First-principles data

| compound | space group | system | functional | result |
|---|---|---|---|---|
| ilmenite zinc metastannate | - | (10-11)-oriented surface, slab thickness = 13.1 Å | r2SCAN+D3(BJ)-ATM | conduction band minimum below the vacuum level 5.18 eV |
| KLi2Sb | Pmmn | - | MACE-MPA-0 (machine-learned potential) | bulk modulus K 18 GPa |
| Ti5VGa6 | Immm | neutral Ga vacancy (next to 4 Ga, 6 Ti and 2 V), 36-site supercell | HSE | density of electronic states g(E) within roughly 0.4 eV on either side of the Fermi level 0.473 states/eV per atom |
| MoZnInF6 | P312 | - | HSE | magnetic moment 0.33 μB/atom |